r²SCAN predicts that CdPd5P in P4/mmm has a mean Bader basin volume (Pd) of 16.3 Å³, a mean Bader basin volume (Cd) of 14.8 Å³ and a mean Bader basin volume (P) of 12.3 Å³.